Within vdW-DF2, Pb3SnHf2O9 [P4/mmm] (remark: doubtful: it includes the strain energy of another functional's geometry) is found to have a ΔHf of -2.31 eV atom⁻¹. IrNiSi [F-43m] was studied in DFT-PBE, where its ΔHf equals 0.02 eV atom⁻¹. Within PET-OMat-S (machine-learned potential), Au5Al [R32] is found to have a ΔHf of -0.16 eV atom⁻¹. MoSbI [P-6m2, No. 187] was studied in DFT (LDA) (remark: doubtful: it includes the strain energy of another functional's geometry), where its ΔHf equals 0.13 eV atom⁻¹. Mn2PI [Cm] was studied in MACE-MPA-0 (machine-learned potential) (remark: doubtful), where its ΔHf equals -0.23 eV atom⁻¹. ZnMnSeTe [R-3m, No. 166] (ferromagnetic order) was studied in DFT-r2SCAN (remark: doubtful: it includes the strain energy of another functional's geometry), where its ΔHf equals -0.38 eV atom⁻¹. Within DFT (LDA), Mn3Co3Ni2 [P4mm] (remark: doubtful: it includes the strain energy of another functional's geometry) is found to have a ΔHf of 0.04 eV atom⁻¹. β-stannous selenide was studied in rVV10, where its ΔHf equals -0.46 eV atom⁻¹. When it is measured, the formation enthalpy is -94.5 kJ/mol (β, 298 K). Within DFT (LDA), GeSb2Se4 [I-4m2, No. 119] (remark: doubtful: it includes the strain energy of another functional's geometry) is found to have a ΔHf of -0.16 eV atom⁻¹. Cu2InGaO4 [P2/m] was studied in revTPSS (remark: doubtful: it includes the strain energy of another functional's geometry), where its ΔHf equals -1.15 eV atom⁻¹. ordered Ga0.5Al0.5As0.5Sb0.5 [P3m1, No. 156] was studied in SevenNet-0 (machine-learned potential), where its ΔHf equals -0.27 eV atom⁻¹. Ag2Ga2Se3Te [P3m1] was studied in DFT (LDA) (remark: doubtful: it includes the strain energy of another functional's geometry), where its ΔHf equals 0.02 eV atom⁻¹.